DFT-PBE run on Eu2GaAl3 [R-3m], -2.25% biaxial strain in the (0001) plane (remark: doubtful) finished: D(E) averaged from about 0.2 eV below to about 0.2 eV above EF = 1.087 states/eV per atom, spin polarisation near the Fermi level = 62.99 %
TPSS run on CuAl2-type Zr2Ni finished: D(E) averaged from about 0.2 eV below to about 0.2 eV above EF = 1.078 states/eV per atom
DFT-PBEsol run on Ba2GaSbO6 [P4/mmm, no. 123] (remark: doubtful) finished: D(E) averaged from about 0.2 eV below to about 0.2 eV above EF = 0.011 states/eV per atom
TPSS run on WC [P-6m2, no. 187], fixed NbC cell finished: D(E) averaged from about 0.2 eV below to about 0.2 eV above EF = 0.167 states/eV per atom, average Fermi velocity = 4.639 10⁵ m/s
RPBE run on ordered In0.5Ga0.5 [I-4m2, no. 119] finished: D(E) averaged from about 0.2 eV below to about 0.2 eV above EF = 0.514 states/eV per atom, average Fermi velocity = 12.79 10⁵ m/s
DFT-PBE run on LiTaF3 [P63/mmc], -1.6% uniaxial strain along [1-100] finished: D(E) averaged from about 0.2 eV below to about 0.2 eV above EF = 0.913 states/eV per atom, total energy per atom referenced to zero strain = 0.063 meV/atom, stress along the uniaxial loading direction (positive for tension) = -0.102 GPa
DFT (LDA) run on CoPtPd2Si4 [Pm] finished: D(E) averaged from about 0.2 eV below to about 0.2 eV above EF = 0.278 states/eV per atom
optB88-vdW run on MoGeSi [Cmmm, no. 65], ε_[001] = -2.4%, uniaxial finished: D(E) averaged from about 0.2 eV below to about 0.2 eV above EF = 0.166 states/eV per atom
DFT-PBEsol run on Ag2Ni3Sn2 [Cm, no. 8], ε_biax = -4.5% in the (010) plane, all other strains zero finished: D(E) averaged from about 0.2 eV below to about 0.2 eV above EF = 0.553 states/eV per atom, total energy per atom referenced to zero strain = 64.15 meV/atom, mean in-plane stress σ∥ (positive = tensile) = -15.83 GPa
PBE+D3(BJ) run on HfTe2 [P6_3mc, no. 186] finished: D(E) averaged from about 0.2 eV below to about 0.2 eV above EF = 0.307 states/eV per atom, arithmetic mean of the Voigt and Reuss shear moduli = 19.76 GPa, E_VRH = 48.62 GPa, elastic stiffness c11 = 72.98 GPa, elastic stiffness c12 = 14.81 GPa, elastic stiffness c13 = 13.14 GPa
DFT-PBE run on Nb3V3Fe2 [R3m, no. 160] finished: D(E) averaged from about 0.2 eV below to about 0.2 eV above EF = 0.805 states/eV per atom
LAK run on TaNb2N3 [P-6m2, no. 187] finished: D(E) averaged from about 0.2 eV below to about 0.2 eV above EF = 0.043 states/eV per atom
LAK run on Pb2SbVO6 [Pmm2, no. 25] finished: D(E) averaged from about 0.2 eV below to about 0.2 eV above EF = 0.139 states/eV per atom, spin polarisation near the Fermi level = 40.41 %, highest spin magnetic moment among all atomic sites = 0.978 μ_B
r²SCAN+SOC run on Ta3Mo2C5 [Immm, no. 71], biaxial ε∥ = -1%, (100) plane finished: D(E) averaged from about 0.2 eV below to about 0.2 eV above EF = 0.444 states/eV per atom
DFT-PBEsol run on TiNbN2 [P4/mmm, no. 123], biaxial ε∥ = -0.8%, (001) plane finished: D(E) averaged from about 0.2 eV below to about 0.2 eV above EF = 0.449 states/eV per atom, average Fermi velocity = 7.999 10⁵ m/s, total energy per atom referenced to zero strain = 3.068 meV/atom, mean in-plane stress σ∥ (positive = tensile) = -6.006 GPa
TPSS run on TaTi3Si4 [Pmm2, no. 25], fixed ZrTi3Si4 cell finished: D(E) averaged from about 0.2 eV below to about 0.2 eV above EF = 0.623 states/eV per atom
vdW-DF-cx run on ordered Sn0.5Ge0.5 [P6_3/mmc, no. 194] finished: D(E) averaged from about 0.2 eV below to about 0.2 eV above EF = 0.490 states/eV per atom
DFT-PBEsol run on ordered Hf0.5Ti0.5Ge [Amm2, no. 38] finished: D(E) averaged from about 0.2 eV below to about 0.2 eV above EF = 0.458 states/eV per atom, average Fermi velocity = 3.865 10⁵ m/s
DFT-PBEsol run on Co2PtNi [C2/m, no. 12], biaxial ε∥ = +3.6%, (001) plane finished: D(E) averaged from about 0.2 eV below to about 0.2 eV above EF = 1.204 states/eV per atom, average Fermi velocity = 2.868 10⁵ m/s, spin polarisation near the Fermi level = -67.84 %, highest spin magnetic moment among all atomic sites = 1.809 μ_B, mean in-plane stress σ∥ (positive = tensile) = 10.48 GPa
DFT-PBEsol run on SrLaCuO4 [I4mm], +1.5% biaxial strain in the (001) plane finished: D(E) averaged from about 0.2 eV below to about 0.2 eV above EF = 0.238 states/eV per atom, total energy per atom referenced to zero strain = 3.395 meV/atom, mean in-plane stress σ∥ (positive = tensile) = 3.059 GPa
DFT-PBEsol run on LiCuInS3 [Imm2] finished: D(E) averaged from about 0.2 eV below to about 0.2 eV above EF = 0.387 states/eV per atom
DFT-PBE run on bcc Cs, ε_biax = +3% in the (111) plane, all other strains zero finished: D(E) averaged from about 0.2 eV below to about 0.2 eV above EF = 1.270 states/eV per atom, average Fermi velocity = 5.613 10⁵ m/s, total energy per atom referenced to zero strain = 2.203 meV/atom, mean in-plane stress σ∥ (positive = tensile) = 0.116 GPa
MS2 run on InGaAsBi [Pmm2, no. 25] (remark: doubtful) finished: D(E) averaged from about 0.2 eV below to about 0.2 eV above EF = 0.075 states/eV per atom
DFT (LDA) run on TaNiSi2 [I4/mmm, no. 139], under an applied pressure of 2.5 GPa finished: D(E) averaged from about 0.2 eV below to about 0.2 eV above EF = 0.734 states/eV per atom, average Fermi velocity = 3.052 10⁵ m/s